TiCrSn2O8 in Immm; HSE; atomic volume: 10.9 Å^3/atom
IO2F in Cc; PET-OMat-S+D3(BJ) (machine-learned potential) (remark: without LO-TO splitting); ω_max(Γ): 853 cm^-1
Fr2WOCl5 in I4mm, under biaxial strain of +2% in the (001) plane; PET-MAD-S 1.6 (machine-learned potential); atomic volume: 30.3 Å^3/atom
CaRuZn2 in P4/mmm; optB88-vdW; DOS near E_F (about ±0.2 eV): 0.495 states/eV per atom; avg. Fermi velocity v_F: 2.937 10⁵ m/s
CaAgSeI in R-3m; SevenNet-0+D3(BJ) (machine-learned potential); ΔH_f: -1.28 eV per atom
Ti2MoPt in Fm-3m; r²SCAN (remark: without LO-TO splitting); ω_max(Γ): 268 cm^-1
Li2Al2TeSe3 in C2; HSE; highest zone-center phonon frequency of the computed cell: 377.7 cm^-1; alloy formation enthalpy from the I-42d parent compounds LiAlSe2 and LiAlTe2: 10.21 meV/atom
Al3GaN2AsP in Cm; N12; DOS near E_F (about ±0.4 eV): 0.158 states/eV per atom; alloy formation enthalpy from the Cmm2 parent compounds Al3GaN2As2 and Al3GaN2P2: 6.756 meV/atom
Sc2Te in P4/nmm; AM05; ΔH_f: -0.75 eV per atom
ZrSn2Se6 in P-3m1, on the lattice of ZrPt2Se6; HSE06+D3(BJ) (remark: without LO-TO splitting); ω_max(Γ): 287 cm^-1
Ga4P3As in P3m1, +0.5% biaxial strain in the (11-20) plane; GFN1-xTB (tight binding); strain energy per atom: 0.475 meV/atom; mean biaxial stress (tension positive): 0.668 GPa
MoPt2 in Immm, +1.6% biaxial strain in the (100) plane; MEAM (force field) (remark: without LO-TO splitting); ω_max(Γ): 175 cm^-1